Relaxed structures from a DFT study of these cases:
- C on Ga's site with added H near the interface of Si3N4 on the polar faces of GaN
- C on Ga's site near the interface of Si3N4 on the polar faces of GaN

They can include metastable forms and reference structures, such as a clean host or a free molecule. Learned potentials proposed many of the starting structures, and made any amorphous part.

A periodic cell (CGa74H21N146Si50, charge +2, net moment 1 μB), relaxed in r2SCAN:
292
Lattice="11.4786 0 0 -0.4415 11.4701 0 -0.2932 -0.2245 23.9293" pbc="T T T"
H 7.219 10.303 0.024
N 10.154 1.226 0.45
N 0.022 6.62 0.543
N 9.178 4.39 0.684
N 6.986 1.951 0.816
N 3.833 2.703 0.84
N 0.755 3.552 0.837
N 6.123 4.968 0.764
N 2.16 8.855 0.828
N 10.527 9.626 0.783
N 4.299 11.081 0.787
N 1.679 0.427 0.853
N 8.279 7.344 0.92
N 5.25 8.079 0.894
N 3.035 5.766 1.034
N 7.406 10.397 1.013
Ga 8.735 2.479 1.257
Ga 10.105 7.831 1.334
Ga 9.219 10.965 1.314
Ga 0.382 1.657 1.368
Ga 5.688 3.154 1.416
Ga 10.934 4.856 1.417
Ga 4.831 6.271 1.429
Ga 1.698 7.084 1.4
Ga 0.822 10.181 1.387
Ga 6.523 0.26 1.466
Ga 3.369 0.878 1.463
Ga 2.543 3.975 1.498
Ga 7.849 5.543 1.457
Ga 3.904 9.341 1.506
Ga 6.994 8.617 1.566
N 8.792 2.47 3.286
N 10.956 4.802 3.334
N 10.088 7.815 3.296
N 9.211 10.913 3.304
N 6.529 0.167 3.426
N 3.458 0.923 3.423
N 0.347 1.714 3.357
N 5.64 3.232 3.376
N 2.561 3.988 3.416
N 7.858 5.518 3.374
N 4.791 6.296 3.374
N 1.687 7.072 3.356
N 3.884 9.347 3.43
N 0.796 10.099 3.365
N 6.983 8.6 3.472
Ga 1.666 0.418 4.01
Ga 10.083 1.2 4.015
Ga 7.006 1.97 3.972
Ga 3.896 2.703 4.046
Ga 0.781 3.484 4.01
Ga 9.197 4.237 3.986
Ga 6.092 4.997 4.023
Ga 3.01 5.787 4.014
Ga -0.077 6.568 4.01
Ga 8.329 7.304 4.009
Ga 10.51 9.609 3.962
Ga 7.461 10.408 4.036
Ga 5.212 8.076 4.068
Ga 2.097 8.86 4.051
Ga 4.339 11.139 4.079
N 7 1.954 5.945
N 9.205 4.232 5.936
N -0.068 6.534 5.934
N 8.301 7.297 5.932
N 10.502 9.571 5.92
N 1.664 0.399 6.01
N 10.097 1.163 6.006
N 3.882 2.706 5.993
N 0.807 3.478 5.957
N 6.087 4.999 5.957
N 3.007 5.786 5.957
N 5.197 8.08 6
N 2.077 8.872 6.02
N 7.49 10.388 6.017
N 4.345 11.132 6.026
Ga 6.571 0.175 6.624
Ga 3.433 0.925 6.639
Ga 0.382 1.714 6.642
Ga 8.758 2.451 6.593
Ga 5.661 3.209 6.601
Ga 2.568 3.999 6.614
Ga 10.97 4.756 6.593
Ga 7.864 5.511 6.56
Ga 4.773 6.275 6.609
Ga 1.682 7.058 6.601
Ga 10.069 7.793 6.611
Ga 6.992 8.587 6.577
Ga 3.86 9.352 6.634
Ga 9.277 10.835 6.648
Ga 0.705 10.11 6.652
N 8.77 2.427 8.548
N 10.993 4.735 8.538
N 7.841 5.496 8.49
N 4.776 6.271 8.549
N 1.688 7.079 8.535
N 10.053 7.756 8.477
N 6.977 8.603 8.516
N 6.609 0.135 8.587
N 3.423 0.911 8.598
N 0.41 1.73 8.615
N 5.656 3.186 8.551
N 2.581 4.006 8.567
N 3.795 9.349 8.574
N 0.433 10.13 8.797
N 9.53 10.727 8.775
Ga 9.201 4.278 9.118
Ga -0.106 6.586 9.098
Ga 8.338 7.307 9.074
Ga 5.197 8.07 9.14
Ga 10.139 1.26 9.242
Ga 6.996 1.944 9.206
Ga 3.889 2.727 9.232
Ga 6.108 4.982 9.164
Ga 3.001 5.796 9.204
Ga 7.504 10.312 9.233
Ga 4.329 11.107 9.198
Ga 1.689 0.479 9.349
Ga 0.84 3.523 9.263
Ga 2.031 8.823 9.275
C 10.639 10.109 9.445
N 10.558 9.842 10.852
N 9.201 4.353 11.039
N -0.044 6.643 11.023
N 8.332 7.387 10.993
N 6.143 4.982 11.113
N 3.007 5.804 11.143
N 5.24 8.044 11.067
N 4.274 11.093 11.126
N 10.073 1.28 11.158
N 6.997 1.961 11.166
N 3.898 2.755 11.18
N 2.154 8.829 11.194
N 7.419 10.392 11.166
N 1.716 0.452 11.3
N 0.83 3.538 11.258
Ga 10.095 7.916 11.564
Ga 6.468 0.165 11.729
Ga 8.763 2.599 11.712
Ga 10.957 4.888 11.651
Ga 7.876 5.637 11.706
Ga 4.799 6.248 11.71
Ga 6.991 8.574 11.69
Ga 5.671 3.221 11.79
Ga 1.677 7.039 11.818
Ga 3.951 9.28 11.765
Ga 9.083 11.052 11.816
Ga 3.508 0.978 11.898
Ga 0.352 1.747 11.906
Ga 2.612 4.059 11.939
Ga 1.024 10.135 12.007
H 0.204 1.511 13.428
H 3.721 1.11 13.467
N 10.024 7.922 13.501
N 6.112 0.014 13.555
N 8.955 2.99 13.552
N 10.797 5.253 13.573
N 8.117 5.834 13.612
N 5.031 6.114 13.601
N 6.985 8.318 13.574
N 1.416 7.147 13.725
N 4.071 8.697 13.739
N 2.969 4.291 13.799
N 9.048 0.006 13.899
N 5.594 3.141 13.872
N 1.565 9.833 13.939
H -0.001 4.605 14.009
H 6.567 3.392 14.087
Si 9.162 4.618 14.083
Si 8.431 7.489 14.098
H 4.28 9.632 14.127
Si -0.217 6.902 14.218
Si 5.513 7.622 14.194
H 0.451 2.694 14.443
Si 4.573 4.662 14.364
Si 2.399 8.346 14.477
H 9.349 10.985 14.454
Si 5.631 1.344 14.597
Si 6.982 11.181 14.609
Si 8.857 1.741 14.704
N 0.557 3.438 15.135
Si 0.901 10.621 15.245
N 7.289 1.381 15.276
Si 2.185 3.924 15.266
N 1.534 0.826 15.498
N 9.213 4.359 15.744
N 10.679 10.664 15.668
N 3.377 2.755 15.85
N 8.504 7.909 15.812
N 4.675 0.476 15.905
N 10.115 1.859 15.898
N 5.716 7.661 15.9
N 6.607 10.188 15.92
N -0.382 6.833 15.975
N 4.725 4.845 16.092
Si 10.624 3.486 16.165
N 2.822 8.058 16.158
Si -0.09 0.823 16.28
Si 3.034 1.192 16.279
H 9.056 5.142 16.365
N 1.966 5.277 16.388
Si 7.062 8.604 16.429
Si 9.816 7.612 16.879
Si 4.394 7.938 16.896
N 1.301 10.038 16.878
Si 5.289 10.874 16.917
Si 4.55 3.353 16.986
H 6.443 2.081 17.076
Si 0.509 5.782 17.126
Si 3.456 5.404 17.202
Si -0.351 10.211 17.291
N 4.264 9.588 17.525
N 11.085 4.235 17.605
Si 2.525 9.182 17.593
N 5.708 2.371 17.725
H 6.819 6.046 17.829
N 2.607 1.359 17.927
N 10.316 8.93 17.935
N -0.131 0.328 17.998
N 9.406 6.451 18.066
N 4.074 6.71 18.097
N 7.108 8.772 18.144
N 6.871 0.127 18.171
N 3.504 4.013 18.201
H 2.069 0.614 18.342
H 8.763 2.152 18.644
N 0.614 6.764 18.572
Si 7.94 5.998 18.781
Si 2.679 2.738 18.935
Si 7.389 10.366 18.877
Si 10.081 3.896 19.048
N 9.661 2.216 19.117
Si 5.933 1.277 19.151
N 8.372 4.437 19.336
N 2.119 8.86 19.328
Si 10.374 0.691 19.412
Si 10.576 6.524 19.354
N 8.993 10.679 19.503
Si 10.123 9.303 19.64
Si 6.515 8.129 19.709
Si 4.287 6.287 19.819
Si 1.614 7.278 19.927
N 4.993 -0.06 19.954
N 1.301 3.033 19.965
N 3.807 2.31 20.136
N 10.949 4.993 20.077
N 5.434 4.911 20.18
N 7.509 6.863 20.239
N 2.574 5.87 20.271
N 9.909 7.774 20.312
N 4.907 7.929 20.269
N 6.653 9.756 20.314
N 6.404 2.483 20.371
Si 7.122 4.048 20.428
N 2.154 0.321 20.508
Si 1.145 4.662 20.607
N -0.016 9.889 20.601
Si 1.728 10.067 20.581
Si 3.788 0.743 20.794
Si 4.899 3.373 20.755
Si 4.793 9.736 20.8
Si 1.139 1.598 21.048
N 10.997 0.939 21.134
H -0.377 10.699 21.12
Si 8.701 7.374 21.461
H 0.173 8.239 21.525
N 0.713 7.372 21.566
N 3.148 9.872 21.677
Si 7.272 10.089 21.915
N 8.371 0.283 22.147
N 7.368 4.303 22.176
N 0.803 4.835 22.339
N 8.214 8.741 22.327
N 4.51 3.643 22.423
N 9.553 6.022 22.363
N 5.541 10.139 22.41
H 7.568 0.824 22.489
N 4.09 0.933 22.477
Si 9.811 1.254 22.488
N 1.68 2.295 22.54
N 10.132 3.034 22.523
H 5.494 6.123 22.584
Si -0.164 6.239 22.631
Si 8.973 4.393 22.833
Si 5.795 4.718 22.932
Si 3.43 2.392 23.038
Si 0.383 3.344 23.035
Si 4.059 10.817 22.956
H 1.92 8.633 23.735
H 10.158 9.39 23.69
H 7.925 7.279 23.838
H 5.007 7.925 23.804

A periodic cell (CGa74H21N146Si50, charge +2, net moment 1 μB), relaxed in r2SCAN:
292
Lattice="11.4786 0 0 -0.4415 11.4701 0 -0.2932 -0.2245 23.9293" pbc="T T T"
H 7.188 10.293 0.023
N 10.157 1.236 0.439
N 0.033 6.625 0.544
N 9.182 4.404 0.692
N 1.685 0.44 0.844
N 6.988 1.968 0.81
N 3.837 2.715 0.845
N 0.76 3.566 0.839
N 6.127 4.98 0.772
N 2.169 8.853 0.82
N 10.533 9.633 0.768
N 4.299 11.094 0.786
N 3.056 5.773 0.878
N 8.292 7.35 0.925
N 5.259 8.077 0.898
N 7.401 10.401 1.006
Ga 8.735 2.501 1.243
Ga 0.397 1.681 1.349
Ga 10.126 7.83 1.314
Ga 0.843 10.182 1.349
Ga 9.217 10.975 1.276
Ga 6.522 0.276 1.447
Ga 5.686 3.173 1.412
Ga 10.948 4.872 1.417
Ga 4.751 6.26 1.415
Ga 1.782 7.028 1.355
Ga 3.373 0.904 1.453
Ga 2.579 4.081 1.466
Ga 7.841 5.555 1.461
Ga 3.914 9.34 1.486
Ga 6.992 8.612 1.555
N 0.353 1.743 3.338
N 8.792 2.504 3.273
N 10.964 4.83 3.344
N 10.097 7.833 3.286
N 0.819 10.123 3.336
N 9.207 10.942 3.268
N 6.528 0.196 3.407
N 3.472 0.947 3.411
N 5.649 3.259 3.379
N 2.567 3.998 3.415
N 7.871 5.545 3.388
N 4.813 6.315 3.392
N 1.69 7.087 3.352
N 3.905 9.364 3.413
N 6.996 8.61 3.467
Ga 10.522 9.643 3.874
Ga 1.679 0.451 3.958
Ga 10.087 1.236 3.965
Ga 7.009 1.996 3.956
Ga 3.898 2.732 4.031
Ga 0.8 3.511 3.994
Ga 9.208 4.263 3.981
Ga 6.098 5.026 4.024
Ga 3.023 5.802 3.974
Ga -0.054 6.599 3.992
Ga 8.343 7.33 3.995
Ga 2.119 8.859 3.996
Ga 7.449 10.426 3.982
Ga 5.219 8.081 4.054
Ga 4.341 11.156 4.056
N 10.519 9.64 5.829
N 7.009 1.981 5.936
N 9.214 4.266 5.942
N 3.016 5.804 5.948
N 1.678 0.449 5.961
N 10.096 1.21 5.955
N 3.897 2.733 5.991
N 0.802 3.516 5.959
N 6.115 5.031 5.974
N -0.074 6.592 5.965
N 8.339 7.346 5.962
N 5.211 8.098 5.997
N 2.114 8.877 5.968
N 7.46 10.407 5.959
N 4.346 11.155 6.009
Ga 10.1 7.898 6.489
Ga 0.771 10.141 6.499
Ga 9.233 10.889 6.498
Ga 6.566 0.205 6.599
Ga 3.442 0.953 6.621
Ga 0.38 1.74 6.61
Ga 8.763 2.479 6.584
Ga 5.673 3.236 6.594
Ga 2.576 4.022 6.597
Ga 10.972 4.795 6.588
Ga 7.886 5.546 6.563
Ga 4.779 6.295 6.598
Ga 1.714 7.08 6.582
Ga 6.985 8.622 6.563
Ga 3.878 9.374 6.612
N 8.801 2.428 8.541
N 10.982 4.868 8.543
N 7.924 5.602 8.504
N 4.785 6.286 8.549
N 1.718 7.089 8.527
N 10.19 8.279 8.539
N 6.967 8.624 8.508
N 6.613 0.154 8.565
N 3.397 0.907 8.583
N 0.392 1.75 8.583
N 5.677 3.22 8.551
N 2.578 4.016 8.56
N 3.804 9.363 8.557
N 0.409 10.038 8.587
N 9.507 10.626 8.567
C 10.53 9.648 8.678
Ga 9.219 4.285 9.128
Ga 8.33 7.422 9.13
Ga 5.189 8.086 9.146
Ga 10.155 1.161 9.214
Ga 7.013 1.958 9.193
Ga 3.885 2.726 9.213
Ga 0.828 3.55 9.243
Ga 6.14 5.023 9.156
Ga 3.016 5.792 9.208
Ga -0.039 6.684 9.152
Ga 2.04 8.842 9.248
Ga 7.503 10.332 9.213
Ga 4.327 11.124 9.184
Ga 1.62 0.424 9.301
N 9.201 4.336 11.043
N 8.376 7.4 11.023
N 10.067 1.228 11.127
N 6.15 4.994 11.105
N -0.079 6.676 11.05
N 5.245 8.055 11.076
N 4.296 11.092 11.111
N 1.714 0.422 11.245
N 7.001 1.96 11.154
N 3.9 2.755 11.17
N 0.824 3.543 11.233
N 2.999 5.809 11.161
N 2.119 8.858 11.183
N 7.469 10.398 11.154
Ga 10.952 4.894 11.642
N 10.573 9.795 11.604
Ga 6.5 0.151 11.713
Ga 8.784 2.556 11.693
Ga 7.89 5.635 11.702
Ga 4.803 6.256 11.703
Ga 7.009 8.594 11.707
Ga 0.353 1.71 11.846
Ga 5.678 3.218 11.758
Ga 1.661 7.071 11.824
Ga 10.109 7.986 11.761
Ga 3.92 9.288 11.75
Ga 3.487 0.949 11.851
Ga 2.607 4.043 11.9
Ga 9.176 10.984 11.932
Ga 0.888 10.116 12.076
H 3.696 1.091 13.425
H 0.232 1.544 13.384
N 6.13 0 13.547
N 8.948 2.936 13.546
N 10.792 5.183 13.574
N 8.063 5.755 13.624
N 5.002 6.095 13.606
N 6.985 8.264 13.587
N 9.986 7.757 13.653
N 4.06 8.668 13.74
N 2.985 4.241 13.833
N 1.411 7.102 13.751
N 5.592 3.124 13.879
N 9.036 -0.001 13.96
H -0.025 4.504 13.978
N 1.602 9.801 13.993
H 6.573 3.368 14.073
Si 9.146 4.558 14.074
H 4.259 9.606 14.124
Si 8.395 7.395 14.164
Si 5.495 7.613 14.199
Si -0.223 6.81 14.282
Si 4.614 4.639 14.383
H 0.464 2.667 14.465
Si 2.393 8.324 14.503
H 9.341 10.964 14.492
Si 5.654 1.323 14.584
Si 6.98 11.164 14.631
Si 8.852 1.705 14.719
N 0.547 3.416 15.158
N 7.274 1.369 15.3
Si 2.142 3.948 15.314
Si 0.905 10.585 15.269
N 1.53 0.801 15.5
N 9.199 4.326 15.744
N 10.68 10.64 15.685
N 4.667 0.49 15.89
N 10.11 1.839 15.913
N 3.329 2.783 15.882
N 5.693 7.644 15.907
N 8.461 7.841 15.867
N 6.588 10.164 15.93
N -0.384 6.777 16.027
N 4.739 4.832 16.103
Si 10.606 3.465 16.186
N 2.811 8.027 16.185
Si -0.099 0.798 16.288
Si 3.031 1.17 16.257
H 9.023 5.114 16.353
N 1.961 5.279 16.419
Si 7.039 8.578 16.455
Si 9.804 7.578 16.907
Si 4.384 7.933 16.912
N 1.294 10.027 16.911
Si 5.281 10.869 16.924
Si 4.578 3.355 17.007
H 6.449 2.062 17.079
Si 3.462 5.409 17.218
Si 0.493 5.759 17.177
Si -0.36 10.192 17.309
N 4.247 9.588 17.522
N 11.079 4.21 17.621
Si 2.513 9.166 17.618
N 5.712 2.355 17.727
H 6.816 6.038 17.845
N 2.608 1.357 17.91
N 10.302 8.91 17.945
N -0.129 0.317 18.01
N 9.402 6.429 18.101
N 4.087 6.701 18.114
N 6.857 0.117 18.177
N 3.504 3.994 18.19
N 7.082 8.762 18.162
H 1.976 0.648 18.262
N 0.606 6.75 18.604
H 8.74 2.136 18.668
Si 7.93 5.985 18.805
Si 2.678 2.721 18.945
Si 7.376 10.355 18.889
N 9.649 2.201 19.12
Si 10.064 3.882 19.063
Si 5.92 1.264 19.171
N 8.36 4.42 19.345
N 2.119 8.844 19.345
Si 10.366 0.682 19.424
Si 10.568 6.509 19.389
N 8.984 10.669 19.503
Si 6.508 8.122 19.733
Si 10.113 9.292 19.651
Si 4.287 6.279 19.845
N 4.985 -0.074 19.96
N 1.308 3.023 19.965
Si 1.611 7.266 19.954
N 3.833 2.291 20.11
N 10.935 4.971 20.085
N 5.429 4.893 20.167
N 2.573 5.853 20.27
N 7.501 6.855 20.258
N 9.9 7.77 20.331
N 4.9 7.922 20.288
N 6.646 9.751 20.328
N 6.41 2.467 20.38
Si 7.124 4.03 20.447
N 2.148 0.321 20.496
Si 1.132 4.649 20.618
N -0.022 9.886 20.6
Si 1.722 10.064 20.585
Si 3.78 0.732 20.799
Si 4.904 3.36 20.767
Si 4.786 9.732 20.816
N 10.992 0.934 21.137
Si 1.133 1.592 21.057
H -0.384 10.697 21.12
Si 8.695 7.371 21.483
H 0.174 8.232 21.53
N 0.71 7.364 21.569
N 3.139 9.88 21.683
Si 7.265 10.094 21.927
N 8.365 0.286 22.145
N 7.363 4.3 22.184
N 0.783 4.826 22.327
N 8.207 8.744 22.335
N 4.516 3.635 22.42
N 9.55 6.024 22.37
N 5.533 10.146 22.416
H 7.56 0.831 22.478
N 4.078 0.94 22.475
Si 9.803 1.262 22.494
N 1.676 2.297 22.54
N 10.121 3.035 22.522
H 5.491 6.119 22.571
Si -0.159 6.232 22.649
Si 8.97 4.396 22.841
Si 0.381 3.35 23.044
Si 5.785 4.722 22.95
Si 4.051 10.829 22.963
Si 3.427 2.404 23.051
H 1.944 8.618 23.727
H 10.164 9.389 23.675
H 7.93 7.276 23.843
H 5.005 7.905 23.806

A periodic cell (CGa74H21N146Si50, net moment 1 μB), relaxed in r2SCAN:
292
Lattice="11.4786 0 0 -0.4415 11.4701 0 -0.2932 -0.2245 23.9293" pbc="T T T"
H 7.234 10.287 0.024
N 10.161 1.222 0.448
N 0.031 6.617 0.54
N 9.18 4.391 0.684
N 1.686 0.419 0.848
N 6.993 1.947 0.813
N 3.838 2.699 0.846
N 0.764 3.552 0.837
N 6.127 4.965 0.769
N 2.166 8.845 0.832
N 10.535 9.622 0.781
N 4.302 11.079 0.789
N 3.055 5.762 0.869
N 8.291 7.341 0.924
N 5.256 8.068 0.905
N 7.415 10.389 1.012
Ga 8.739 2.481 1.258
Ga 10.126 7.821 1.333
Ga 9.228 10.959 1.314
Ga 0.402 1.665 1.364
Ga 5.69 3.155 1.414
Ga 10.947 4.857 1.413
Ga 4.75 6.248 1.421
Ga 1.782 7.018 1.364
Ga 0.838 10.168 1.385
Ga 6.529 0.254 1.463
Ga 3.371 0.887 1.465
Ga 2.583 4.071 1.469
Ga 7.841 5.542 1.458
Ga 3.909 9.328 1.506
Ga 6.992 8.604 1.566
N 8.799 2.47 3.282
N 10.964 4.799 3.329
N 10.095 7.811 3.293
N 9.219 10.912 3.297
N 6.537 0.166 3.421
N 3.469 0.919 3.423
N 0.356 1.712 3.35
N 5.65 3.23 3.376
N 2.57 3.981 3.412
N 7.867 5.514 3.374
N 4.813 6.298 3.391
N 1.694 7.076 3.351
N 3.896 9.345 3.43
N 0.806 10.099 3.361
N 6.993 8.599 3.47
Ga 1.676 0.416 4.004
Ga 10.094 1.201 4.007
Ga 7.012 1.969 3.97
Ga 3.896 2.709 4.037
Ga 0.802 3.485 3.997
Ga 9.209 4.238 3.981
Ga 6.095 5.002 4.023
Ga 3.02 5.788 3.986
Ga -0.053 6.569 3.997
Ga 8.336 7.302 4.002
Ga 2.104 8.846 4.04
Ga 10.521 9.605 3.954
Ga 7.469 10.404 4.03
Ga 5.22 8.065 4.07
Ga 4.346 11.133 4.076
N 7.008 1.949 5.943
N 0.814 3.475 5.949
N 9.212 4.229 5.931
N -0.057 6.526 5.923
N 8.301 7.293 5.924
N 10.51 9.565 5.903
N 1.675 0.4 5.996
N 10.104 1.163 5.99
N 3.893 2.704 5.989
N 6.096 4.993 5.962
N 3.016 5.785 5.951
N 5.206 8.082 6.007
N 2.089 8.871 6.01
N 7.497 10.386 6.005
N 4.356 11.129 6.024
Ga 6.583 0.169 6.626
Ga 3.444 0.925 6.632
Ga 0.39 1.711 6.631
Ga 8.768 2.448 6.589
Ga 5.669 3.205 6.6
Ga 2.576 4.001 6.602
Ga 10.978 4.753 6.586
Ga 7.871 5.507 6.56
Ga 4.779 6.274 6.603
Ga 1.692 7.057 6.592
Ga 10.075 7.782 6.587
Ga 7 8.588 6.58
Ga 3.865 9.35 6.636
Ga 0.718 10.106 6.641
Ga 9.285 10.831 6.638
N 10.049 7.716 8.441
N 8.778 2.424 8.542
N 10.998 4.725 8.532
N 7.845 5.485 8.49
N 4.782 6.273 8.548
N 1.694 7.081 8.531
N 6.984 8.606 8.521
N 6.627 0.127 8.59
N 3.44 0.91 8.591
N 0.419 1.727 8.601
N 5.664 3.18 8.552
N 2.59 4.007 8.56
N 3.797 9.349 8.578
N 0.47 10.137 8.718
N 9.526 10.741 8.7
Ga 9.207 4.266 9.118
Ga -0.1 6.578 9.085
Ga 8.34 7.3 9.066
Ga 5.202 8.076 9.14
Ga 10.146 1.234 9.227
Ga 7.008 1.938 9.207
Ga 3.893 2.722 9.225
Ga 6.111 4.979 9.159
Ga 3.004 5.8 9.198
Ga 7.547 10.315 9.242
Ga 4.345 11.105 9.199
Ga 1.693 0.459 9.321
Ga 0.848 3.515 9.25
Ga 2.012 8.84 9.274
C 10.641 10.052 9.357
N 10.543 9.709 10.683
N 9.203 4.334 11.044
N -0.042 6.628 11.014
N 8.324 7.371 10.987
N 10.09 1.258 11.143
N 6.141 4.981 11.11
N 3.008 5.814 11.142
N 5.237 8.056 11.071
N 4.303 11.094 11.13
N 7.006 1.958 11.169
N 3.9 2.755 11.175
N 0.839 3.541 11.242
N 2.118 8.863 11.206
N 7.482 10.399 11.184
N 1.726 0.449 11.273
Ga 10.095 7.91 11.533
Ga 10.962 4.878 11.641
Ga 6.512 0.151 11.739
Ga 8.783 2.564 11.719
Ga 7.878 5.626 11.699
Ga 4.802 6.256 11.703
Ga 7.001 8.589 11.684
Ga 5.675 3.216 11.78
Ga 1.672 7.059 11.809
Ga 3.926 9.287 11.758
Ga 3.51 0.966 11.879
Ga 0.365 1.736 11.882
Ga 2.612 4.063 11.926
Ga 9.238 10.978 11.859
Ga 0.909 10.153 12.047
H 0.24 1.582 13.415
H 3.736 1.12 13.456
N 10.018 7.901 13.484
N 6.107 0.03 13.566
N 8.942 2.981 13.564
N 10.796 5.244 13.568
N 8.11 5.826 13.611
N 5.025 6.114 13.599
N 6.982 8.308 13.57
N 1.414 7.151 13.726
N 4.071 8.691 13.742
N 2.958 4.292 13.796
N 5.576 3.151 13.863
N 9.005 0.058 13.998
H -0.004 4.597 14.003
N 1.603 9.836 13.988
H 6.55 3.394 14.085
Si 9.157 4.61 14.075
Si 8.428 7.484 14.087
H 4.277 9.628 14.123
Si -0.22 6.898 14.207
Si 5.51 7.622 14.188
H 0.44 2.697 14.435
Si 4.562 4.663 14.355
Si 2.4 8.348 14.486
H 9.316 11.014 14.501
Si 5.595 1.355 14.593
Si 6.958 11.218 14.648
Si 8.824 1.747 14.739
N 0.549 3.434 15.138
N 7.235 1.421 15.312
Si 2.176 3.922 15.261
Si 0.901 10.616 15.264
N 1.516 0.826 15.511
N 9.211 4.365 15.741
N 10.678 10.657 15.691
N 3.366 2.75 15.848
N 8.498 7.917 15.806
N 4.648 0.468 15.912
N 10.098 1.866 15.929
N 5.711 7.66 15.9
N 6.581 10.192 15.931
N -0.388 6.835 15.972
N 4.712 4.841 16.087
Si 10.618 3.488 16.166
N 2.817 8.047 16.172
Si -0.107 0.821 16.288
Si 3.017 1.189 16.284
H 9.06 5.154 16.356
N 1.957 5.276 16.387
Si 7.054 8.609 16.424
Si 9.81 7.618 16.874
Si 4.391 7.933 16.9
N 1.302 10.046 16.908
Si 5.266 10.873 16.924
Si 4.537 3.35 16.983
H 6.419 2.071 17.066
Si 0.5 5.785 17.124
Si 3.448 5.404 17.2
Si -0.351 10.215 17.309
N 4.257 9.579 17.538
N 11.078 4.238 17.603
Si 2.52 9.172 17.605
N 5.692 2.369 17.725
H 6.811 6.05 17.824
N 2.595 1.361 17.932
N 10.309 8.93 17.94
N -0.138 0.331 18.012
N 9.396 6.456 18.06
N 4.074 6.703 18.1
N 7.103 8.772 18.143
N 6.857 0.127 18.176
N 3.492 4.011 18.198
H 2.052 0.618 18.345
N 0.606 6.766 18.569
H 8.751 2.151 18.654
Si 7.931 6 18.776
Si 2.672 2.738 18.939
Si 7.378 10.366 18.878
Si 10.069 3.898 19.042
N 9.651 2.218 19.123
Si 5.919 1.28 19.153
N 8.359 4.437 19.326
Si 10.567 6.524 19.35
N 2.115 8.851 19.339
Si 10.366 0.694 19.422
N 8.982 10.68 19.506
Si 10.113 9.302 19.644
Si 6.508 8.128 19.709
Si 4.279 6.28 19.823
Si 1.604 7.271 19.935
N 4.982 -0.062 19.955
N 1.294 3.029 19.965
N 3.81 2.305 20.129
N 10.932 4.993 20.065
N 5.427 4.905 20.172
N 7.502 6.861 20.235
N 2.563 5.863 20.265
N 9.9 7.772 20.31
N 4.901 7.926 20.27
N 6.644 9.755 20.313
N 6.404 2.481 20.368
Si 7.117 4.049 20.43
N 2.147 0.318 20.511
Si 1.123 4.657 20.608
N -0.024 9.888 20.601
Si 1.722 10.062 20.587
Si 3.78 0.742 20.799
Si 4.899 3.369 20.76
Si 4.785 9.736 20.803
N 10.992 0.935 21.138
Si 1.134 1.597 21.054
H -0.383 10.703 21.116
Si 8.697 7.368 21.464
H 0.162 8.229 21.522
N 0.704 7.365 21.56
N 3.142 9.871 21.68
Si 7.264 10.09 21.915
N 8.367 0.281 22.15
N 7.364 4.303 22.173
N 0.774 4.823 22.319
N 8.208 8.74 22.318
N 4.519 3.631 22.421
N 9.547 6.021 22.36
N 5.535 10.142 22.407
H 7.567 0.817 22.508
N 4.082 0.932 22.479
Si 9.807 1.254 22.5
N 1.68 2.295 22.539
N 10.123 3.029 22.522
H 5.494 6.116 22.578
Si -0.163 6.231 22.644
Si 8.969 4.39 22.836
Si 5.787 4.716 22.949
Si 0.385 3.345 23.043
Si 4.054 10.819 22.964
Si 3.431 2.397 23.052
H 1.936 8.622 23.74
H 10.171 9.386 23.689
H 7.935 7.269 23.842
H 4.999 7.9 23.815
